First-principles data

crystal  space group  system  experiment  theory  remark  result
orthorhombic ordered Ge<sub>0.5</sub>Sn<sub>0.5</sub>O<sub>2</sub>  Cmmm, #65  -1.5% uniaxial strain parallel to [010]  -  DFT-LDA  without LO-TO splitting  highest Γ-point phonon frequency 813 cm⁻¹
orthorhombic Fe<sub>5</sub>Ni  Cmmm, #65  +1% uniaxial strain parallel to [100]  -  r2SCAN meta-GGA  -  net magnetization 2.3 μ_B/atom
orthorhombic InBPSb  Pmm2, #25  -  -  MACE-MPA-0 (machine-learned potential)  doubtful: the cell is unstable against strain in DFT  compression modulus 53 GPa
ferroelectric lithium niobate  R3c, #161  +1.2% uniaxial strain parallel to [0001]  unstrained LiNbO3 (R3c): smallest direct gap = 3.8 eV (single crystal, optical absorption)  DFT (PBE)  -  calculated minimum direct band gap 3.556 eV